Simulation summary

a photovoltaic cell's simulation (drift-diffusion, with HSE06's gap and AMSET on r2SCAN's bands) predicts that PbMgO3 (R3c) (light: lamp, lifetime: 1, gap: HSE06, bands: semilocal) has a photovoltaic efficiency η under lamplight of 11.6 %, a Voc (lamp illumination) of 1.00 V, a short-circuit current per unit incident power under lamp illumination of 150 mA/W and a PV cell fill factor in lamplight of 77 %.

a photovoltaic cell's simulation (drift-diffusion, with HSE06's gap and AMSET on r2SCAN's bands) predicts that ordered Cd0.5Zn0.5Se (I-42d, tetragonal) (light: lamp, lifetime: 1, gap: HSE06, bands: semilocal) has a photovoltaic efficiency η under lamplight of 30.9 %, a Voc (lamp illumination) of 0.86 V, a short-circuit current per unit incident power under lamp illumination of 460 mA/W and a PV cell fill factor in lamplight of 78 %.

a photovoltaic cell's simulation (drift-diffusion, with HSE06's gap and AMSET on r2SCAN's bands) gives CdHgGeSiP4 (I-4, tetragonal) (light: lamp, lifetime: 1, gap: HSE06, bands: semilocal) a photovoltaic efficiency η under lamplight of 23.9 %, a Voc (lamp illumination) of 0.77 V, a short-circuit current per unit incident power under lamp illumination of 404 mA/W and a PV cell fill factor in lamplight of 77 %.

a photovoltaic cell's simulation (drift-diffusion, with HSE06's gap and AMSET on r2SCAN's bands) gives In13P11S3 (P3, trigonal) (light: lamp, lifetime: 1, gap: HSE06, bands: semilocal) a photovoltaic efficiency η under lamplight of 26.9 %, a Voc (lamp illumination) of 0.75 V, a short-circuit current per unit incident power under lamp illumination of 466 mA/W and a PV cell fill factor in lamplight of 77 %.